Calculated properties

r2SCAN+U gives Mg₃₀CoFeO₃₂ (space group P4/mmm) an electron density-of-states effective mass of 14 mₑ, an effective conduction band density of states (300 K) of 1.3e+21 cm⁻³, a spacing of the two lowest conduction bands in the spin channel of the CBM of 1.19 eV, an energy offset to the CBM of the other spin channel of 0.94 eV, a density of states effective mass of holes of 13 mₑ and a hole effective density of states (Nv) at room temperature of 1.2e+21 cm⁻³.

r2SCAN gives NaBi2SbO6 (space group R3) an electron density-of-states effective mass of 3.9 mₑ, an effective conduction band density of states (300 K) of 2e+20 cm⁻³, a spacing of the two lowest CBs of 0.60 eV, a hole effective mass mh* of 6.7 mₑ, a density of states effective mass of holes of 16 mₑ and a hole effective density of states (Nv) at room temperature of 1.7e+21 cm⁻³.

r2SCAN gives BaCdAs₂O₇ (space group P1̄) an electron density-of-states effective mass of 0.41 mₑ, an effective conduction band density of states (300 K) of 6.7e+18 cm⁻³, a spacing of the two lowest CBs of 2.14 eV, a hole effective mass mh* of 2.7 mₑ, a density of states effective mass of holes of 6.0 mₑ and a hole effective density of states (Nv) at room temperature of 3.7e+20 cm⁻³.

r2SCAN+rVV10 gives C₁₆H₁₂ClFN₂ (space group P1̄) an electron density-of-states effective mass of 5.6 mₑ, an effective conduction band density of states (300 K) of 3.3e+20 cm⁻³, a spacing of the two lowest CBs of 0.28 eV, a density of states effective mass of holes of 21 mₑ, a hole effective density of states (Nv) at room temperature of 2.3e+21 cm⁻³ and a ΔE(VB1–VB2) of 0.06 eV.

r2SCAN gives copper(II) molybdate (space group P1̄) an electron density-of-states effective mass of 13 mₑ, an effective conduction band density of states (300 K) of 1.2e+21 cm⁻³, a spacing of the two lowest conduction bands in the spin channel of the CBM of 0.00 eV, a hole effective mass mh* of 4.6 mₑ, a density of states effective mass of holes of 7.0 mₑ and a hole effective density of states (Nv) at room temperature of 4.7e+20 cm⁻³.

r2SCAN+U gives Tl2Co(SO4)2·6H2O (space group P21/c) an electron density-of-states effective mass of 20 mₑ, an effective conduction band density of states (300 K) of 2.2e+21 cm⁻³, a spacing of the two lowest conduction bands in the spin channel of the CBM of 0.00 eV, an energy offset to the CBM of the other spin channel of 0.66 eV, a density of states effective mass of holes of 18 mₑ and a hole effective density of states (Nv) at room temperature of 1.9e+21 cm⁻³.

r2SCAN+U predicts that RbUBr₄ (space group C2/c) has an electron density-of-states effective mass of 2.3 mₑ, an effective conduction band density of states (300 K) of 8.8e+19 cm⁻³, a spacing of the two lowest conduction bands in the spin channel of the CBM of 1.46 eV, an energy offset to the CBM of the other spin channel of 1.16 eV, a hole effective mass mh* of 0.27 mₑ and a density of states effective mass of holes of 1.4 mₑ.

r2SCAN+rVV10 predicts that DyHoCBr₂ (space group P3m1) has an electron density-of-states effective mass of 1.5 mₑ, an effective conduction band density of states (300 K) of 4.8e+19 cm⁻³, a spacing of the two lowest CBs of 3.43 eV, a hole effective mass mh* of 1.6 mₑ, a density of states effective mass of holes of 5.5 mₑ and a hole effective density of states (Nv) at room temperature of 3.2e+20 cm⁻³.

r2SCAN+rVV10 predicts that C₈H₁₂I₂ (space group C2/c) has an electron density-of-states effective mass of 3.0 mₑ, an effective conduction band density of states (300 K) of 1.3e+20 cm⁻³, a spacing of the two lowest CBs of 0.00 eV, a hole effective mass mh* of 2.8 mₑ, a density of states effective mass of holes of 2.8 mₑ and a hole effective density of states (Nv) at room temperature of 1.2e+20 cm⁻³.

r2SCAN predicts that K₂CrHf₂S₆ (space group C2/m) has an electron density-of-states effective mass of 4.9 mₑ, an effective conduction band density of states (300 K) of 2.7e+20 cm⁻³, a spacing of the two lowest conduction bands in the spin channel of the CBM of 0.07 eV, a hole effective mass mh* of 5.5 mₑ, a density of states effective mass of holes of 6.4 mₑ and a hole effective density of states (Nv) at room temperature of 4e+20 cm⁻³.

r2SCAN predicts that K3PdH3 (space group P42/mnm) has an electron density-of-states effective mass of 0.88 mₑ, an effective conduction band density of states (300 K) of 2.1e+19 cm⁻³, a spacing of the two lowest CBs of 0.11 eV, a density of states effective mass of holes of 18 mₑ, a hole effective density of states (Nv) at room temperature of 1.9e+21 cm⁻³ and a ΔE(VB1–VB2) of 0.00 eV.

r2SCAN predicts that monoclinic barium bismuth oxide (space group C2/m) has an electron density-of-states effective mass of 0.32 mₑ, an effective conduction band density of states (300 K) of 4.5e+18 cm⁻³, a spacing of the two lowest CBs of 4.22 eV, a hole effective mass mh* of 0.66 mₑ, a density of states effective mass of holes of 2.8 mₑ and a hole effective density of states (Nv) at room temperature of 1.2e+20 cm⁻³.

r2SCAN predicts that marcasite-type ruthenium diphosphide has an electron density-of-states effective mass of 1.3 mₑ, an effective conduction band density of states (300 K) of 3.7e+19 cm⁻³, a spacing of the two lowest CBs of 0.26 eV, a hole effective mass mh* of 0.35 mₑ, a density of states effective mass of holes of 1.0 mₑ and a hole effective density of states (Nv) at room temperature of 2.6e+19 cm⁻³.

r2SCAN predicts that Ca₁₀(O₂)(PO₄)₆ (space group P3̄) has an electron density-of-states effective mass of 2.5 mₑ, an effective conduction band density of states (300 K) of 1e+20 cm⁻³, a spacing of the two lowest CBs of 2.19 eV, a density of states effective mass of holes of 25 mₑ, a hole effective density of states (Nv) at room temperature of 3.2e+21 cm⁻³ and a ΔE(VB1–VB2) of 0.00 eV.

r2SCAN+rVV10 predicts that Ba₂YAlTe₅ (space group Cmc2₁) has an electron density-of-states effective mass of 0.62 mₑ, an effective conduction band density of states (300 K) of 1.2e+19 cm⁻³, a spacing of the two lowest CBs of 0.06 eV, a hole effective mass mh* of 0.67 mₑ, a density of states effective mass of holes of 0.86 mₑ and a hole effective density of states (Nv) at room temperature of 2e+19 cm⁻³.

r2SCAN gives MgCd₄O₅ (space group I4/mmm) an electron density-of-states effective mass of 0.19 mₑ, an effective conduction band density of states (300 K) of 2.1e+18 cm⁻³, a spacing of the two lowest CBs of 2.46 eV, a hole effective mass mh* of 1.3 mₑ, a density of states effective mass of holes of 9.5 mₑ and a hole effective density of states (Nv) at room temperature of 7.3e+20 cm⁻³.

r2SCAN+U gives MgTi3V5O16 (space group P1) an electron density-of-states effective mass of 3.9 mₑ, an effective conduction band density of states (300 K) of 1.9e+20 cm⁻³, a spacing of the two lowest conduction bands in the spin channel of the CBM of 0.20 eV, an energy offset to the CBM of the other spin channel of 0.65 eV, a hole effective mass mh* of 7.8 mₑ and a density of states effective mass of holes of 5.0 mₑ.

r2SCAN gives BaNb₃O₇N (space group Cm) an electron density-of-states effective mass of 1.9 mₑ, an effective conduction band density of states (300 K) of 6.5e+19 cm⁻³, a spacing of the two lowest CBs of 0.73 eV, a hole effective mass mh* of 3.8 mₑ, a density of states effective mass of holes of 8.8 mₑ and a hole effective density of states (Nv) at room temperature of 6.5e+20 cm⁻³.

r2SCAN+rVV10 gives Ba₄SbTe₂I (space group P2/m) an electron density-of-states effective mass of 0.50 mₑ, an effective conduction band density of states (300 K) of 8.8e+18 cm⁻³, a spacing of the two lowest CBs of 1.28 eV, a hole effective mass mh* of 0.56 mₑ, a density of states effective mass of holes of 0.75 mₑ and a hole effective density of states (Nv) at room temperature of 1.6e+19 cm⁻³.

r2SCAN+rVV10 predicts that Cs₂Ho₂PuS₆ (space group C2/m) has an electron density-of-states effective mass of 15 mₑ, an effective conduction band density of states (300 K) of 1.5e+21 cm⁻³, a spacing of the two lowest conduction bands in the spin channel of the CBM of 0.18 eV, a hole effective mass mh* of 2.1 mₑ, a density of states effective mass of holes of 2.4 mₑ and a hole effective density of states (Nv) at room temperature of 9.5e+19 cm⁻³.

r2SCAN gives K2Na2ThO4 (space group C2/m) an electron density-of-states effective mass of 0.65 mₑ, an effective conduction band density of states (300 K) of 1.3e+19 cm⁻³, a spacing of the two lowest CBs of 2.47 eV, a hole effective mass mh* of 7.3 mₑ, a density of states effective mass of holes of 14 mₑ and a hole effective density of states (Nv) at room temperature of 1.4e+21 cm⁻³.

r2SCAN+rVV10 gives Sr₆AsP₂Cl₃ (space group C2/m) an electron density-of-states effective mass of 1.1 mₑ, an effective conduction band density of states (300 K) of 2.9e+19 cm⁻³, a spacing of the two lowest CBs of 0.47 eV, a hole effective mass mh* of 3.3 mₑ, a density of states effective mass of holes of 4.9 mₑ and a hole effective density of states (Nv) at room temperature of 2.8e+20 cm⁻³.

r2SCAN+rVV10 predicts that KScP₂Se₇ (space group C2) has an electron density-of-states effective mass of 1.1 mₑ, an effective conduction band density of states (300 K) of 3e+19 cm⁻³, a spacing of the two lowest CBs of 0.40 eV, a hole effective mass mh* of 1.2 mₑ, a density of states effective mass of holes of 2.7 mₑ and a hole effective density of states (Nv) at room temperature of 1.1e+20 cm⁻³.

r2SCAN predicts that dirubidium carbonate (space group P2₁/c) has an electron density-of-states effective mass of 0.57 mₑ, an effective conduction band density of states (300 K) of 1.1e+19 cm⁻³, a spacing of the two lowest CBs of 1.06 eV, a hole effective mass mh* of 14 mₑ, a density of states effective mass of holes of 16 mₑ and a hole effective density of states (Nv) at room temperature of 1.6e+21 cm⁻³.